Computed values

Within rev-vdW-DF2, rhodium sesquioxide(II) is found to have an energy above this structure for a polymorph in space group R-3c of 0.016 eV per atom and an energy above this structure for a polymorph in space group Pbca of 0.005 eV per atom.